DFT results

Task: estimate the DFT (r2SCAN) result for an isolated Nb impurity in NiCoSi<sub>4</sub> (space group No. 123).
Answer: heat of solution of Nb 0.53 eV, heat of solution of Nb at saturation 1.82 eV and change of volume by one atom of Nb 9.5 Å³

Task: estimate the DFT (r2SCAN) result for a dilute Nb solute in Zr3Ru4Ga (space group P4/mmm).
Answer: heat of solution of Nb -0.90 eV, heat of solution of Nb at saturation 0.55 eV and change of volume by one atom of Nb -3.0 Å³

Task: estimate the DFT (r2SCAN) result for an isolated Nb impurity in Co<sub>2</sub>FeMn (space group No. 123).
Answer: heat of solution of Nb -0.47 eV, heat of solution of Nb at saturation -0.01 eV and change of volume by one atom of Nb 7.8 Å³

Task: estimate the DFT (r2SCAN) result for an isolated Nb impurity in IrTiSi (space group No. 62).
Answer: heat of solution of Nb -1.30 eV, heat of solution of Nb at saturation 0.03 eV and change of volume by one atom of Nb 1.2 Å³

Task: estimate the DFT (r2SCAN) result for an isolated Nb impurity in Zr<sub>2</sub>HfN (space group No. 36).
Answer: heat of solution of Nb 0.46 eV, heat of solution of Nb at saturation 0.46 eV and change of volume by one atom of Nb -4.3 Å³

Q: What does DFT (r2SCAN) give for an isolated Nb impurity in AlCo<sub>28</sub> (space group No. 217)?
A: The heat of solution of Nb is -0.58 eV, the heat of solution of Nb at saturation is 0.17 eV and the change of volume by one atom of Nb is 3.7 Å³.

Q: What does DFT (r2SCAN) give for an isolated Nb impurity in TaZr<sub>2</sub>C<sub>2</sub> (space group No. 15)?
A: The heat of solution of Nb is 0.02 eV, the heat of solution of Nb at saturation is 0.02 eV and the change of volume by one atom of Nb is 0.6 Å³.

Q: What does DFT (r2SCAN) give for an isolated Nb impurity in hexagonal titanium diboride?
A: The heat of solution of Nb is -2.50 eV, the heat of solution of Nb at saturation is -0.09 eV and the change of volume by one atom of Nb is 2.2 Å³.

Q: What does DFT (r2SCAN) give for an isolated Nb impurity in Ta<sub>4</sub>SiC<sub>2</sub> (space group No. 63)?
A: The heat of solution of Nb is -1.08 eV, the heat of solution of Nb at saturation is 0.09 eV and the change of volume by one atom of Nb is 0.6 Å³.

Q: What does DFT (r2SCAN) give for a dilute Nb solute in Ti4C3 (space group C2/m)?
A: The heat of solution of Nb is -0.08 eV, the heat of solution of Nb at saturation is -0.08 eV and the change of volume by one atom of Nb is 2.0 Å³.